First-principles data

Formula  Case  Theory  Greatest force pulling the Cl back [eV/Å]  Rise of the Cl at the greatest force [Å]  Angle of its flight from the normal (as the Cl comes clear) [degrees]  Kinetic energy of its lateral motion (as the Cl comes clear) [eV]  Kinetic energy of the slab (as the Cl comes clear) [eV]  Largest displacement in the slab (as the Cl comes clear) [Å]
Cl-covered α-cristobalite SiO₂(101) (4.9 Cl atoms/nm²)  recoil ejection of Cl from the surface, outermost Cl atom with 1 Cl-Si bond to the surface, 5.918 eV recoil along the outward surface normal, 1.63 nm² cell, 0 K, single trajectory  r2SCAN molecular dynamics  3.45  0.61  31  0.10  0.46  0.30
Si(100)(2×1) with OH–Si–Si–H dimers all oriented the same way in the row, after Cl replaces 1.7 OH/nm²  recoil ejection of Cl from the surface, 1.18 nm² slab at 0 K, Cl launched at 5.115 eV along the outward normal from 0.10 Å below the top atom, 1 bond to substrate Si, single run  r2SCAN molecular dynamics  2.38  0.60  18  0.08  0.26  1.49